* a-SiO₂ terminated by OH at an areal density of 4.1 nm⁻², band of the Si-O stretch of O bonded to Mo and Si (mixed with the Si-O stretch of OH bonded to Si; 2 modes per cell) at the reacting site after the step O-H* + (O)2MoCl3* → (O)3MoCl2* + HCl (earlier: MoCl5 binds at O-H and loses Cl as HCl, then the grafted group loses Cl as HCl to another O-H), 1.5 nm² cell: GGA-PBEsol (remark: not checked against measurements; one small patch, and a learned potential made the glass; the product may have lower forms) absolute IR intensity A per cell (E-field perpendicular to the surface) 78 km/mol